compound & space group & method & maximum e_33 over all directions [C/m2] & effective d_33 along the optimum direction [pC/N] & maximum shear piezoelectric response d_shear [pC/N] & hydrostatic piezoelectric strain coefficient (magnitude) [pC/N] & maximum longitudinal piezoelectric voltage coefficient g_33* [mV m/N] & square of the maximum thickness-mode electromechanical coupling factor [%] \\
\hline
C4H12BKO12Sr & P1 & r2SCAN+rVV10 and r2SCAN & 0.29 & 10.8 & 23.6 & 2.5 & 195 & 2.9 \\
ScGeSbO6 & P4_2nm & DFT-r2SCAN & 0.11 & 0.5 & 1.1 & 0.2 & 3.7 & 0.0 \\
MgTi2VO6 & R3 & r2SCAN+U and HSE06 & 2.97 & 15.5 & 31.2 & 6.9 & 55.6 & 11.9 \\
CdBeTe2 & P-4m2 & r2SCAN+rVV10 and r2SCAN & 0.01 & 0.1 & 0.5 & 0.0 & 1.6 & 0.0 \\